DFT results

Crystal  Space group  System  Functional  Remark  Result  experimental value
WMo3Te8  Imm2  +4.5% shear strain between [001] and [010]  rev-vdW-DF2  -  hole mass (harmonic mean over directions) 1.511 m_e; energy relative to the unstrained cell 3.193 meV/atom; shear stress 0.832 GPa  -
Ag1 Li3 Se2  #166  -  PBE+SOC  doubtful  hole mass (harmonic mean over directions) 0.743 m_e  -
Al1 In1 N4 Y2  #160  -  PBEsol  -  hole mass (harmonic mean over directions) 0.613 m_e; shear modulus (Hill average) 94.18 GPa; Young's modulus (Hill average) 241.2 GPa; elastic constant C11 316.3 GPa; elastic constant C12 134.1 GPa  -
Li2 Nb1 O6 Ta1  #146  keeping the Li₂NbBiO₆ lattice  LDA  -  hole mass (harmonic mean over directions) 1.892 m_e  -
Mo1 S6 Te2 W3  #6  (001) biaxial strain, ε = +1.5%  PBE+D3(BJ)  -  hole mass (harmonic mean over directions) 0.746 m_e; energy relative to the unstrained cell 6.123 meV/atom; mean in-plane stress, positive in tension 3.433 GPa  -
Ba2BiTaO6  R-3  -2% biaxial strain in the (0001) plane  r2SCAN  -  hole mass (harmonic mean over directions) 0.396 m_e  -
C4 Hf1 Si3  #156  pressure: 6 GPa  mBJ  -  hole mass (harmonic mean over directions) 0.480 m_e  -
brownmillerite Sr2In2O5  Ima2  -0.8% uniaxial strain along [100]  PBE  doubtful  hole mass (harmonic mean over directions) 0.797 m_e  -
Ca1 O6 Pb1 Ti2  #63  -  revPBE  -  hole mass (harmonic mean over directions) 0.556 m_e  -
wolframite-type ScTaO₄  #13  -  PBE  doubtful  hole mass (harmonic mean over directions) 3.235 m_e  -
wurtzite GaP  -  -  TASK  -  hole mass (harmonic mean over directions) 0.312 m_e  GaP (F-43m): hole mass 0.5 m_e (298 K)
Cl1 Li1  #139  -  rev-vdW-DF2  doubtful  hole mass (harmonic mean over directions) 1.167 m_e  -
S3 Se2 Zn5  #160  -  r2SCAN  -  hole mass (harmonic mean over directions) 0.417 m_e  -
Hg1 Mg6 S7  #166  -  PBE  -  hole mass (harmonic mean over directions) 0.864 m_e  -
Br3 Cl3 La2  #174  -  PBEsol  doubtful  hole mass (harmonic mean over directions) 0.937 m_e  -
β-tridymite SiO₂  #194  -  PBE+D3(BJ)  doubtful  hole mass (harmonic mean over directions) 1.487 m_e  -
Al1 B5 N6  #8  (001) biaxial strain, ε = +2.4%  LDA  doubtful  hole mass (harmonic mean over directions) 1.166 m_e  -
Ge1 O8 Si2 Sn1  #5  -  r2SCAN  -  hole mass (harmonic mean over directions) 3.402 m_e  -
ScAlGaN3  Cm  -  PBEsol  doubtful  hole mass (harmonic mean over directions) 2.409 m_e  -
Ge1 O8 Si1 Sn2  #10  -  revPBE+D3(BJ)  -  hole mass (harmonic mean over directions) 1.561 m_e; shear modulus (Hill average) 67.78 GPa; Young's modulus (Hill average) 179.6 GPa  -
Cu1 La1 O6 Zr2  #123  -  PBEsol  -  hole mass (harmonic mean over directions) 3.028 m_e  -
N3 Na1  #12  pressure: 3 GPa  PBEsol  -  hole mass (harmonic mean over directions) 2.281 m_e  -
Ba2 O6 Sn1 Zr1  #123  uniaxial ε_[100] = +1%, ε⊥ = 0  r2SCAN  doubtful  hole mass (harmonic mean over directions) 1.406 m_e  -
Al2 Ga1 In2 P5  #8  -  PBEsol  -  hole mass (harmonic mean over directions) 0.246 m_e  -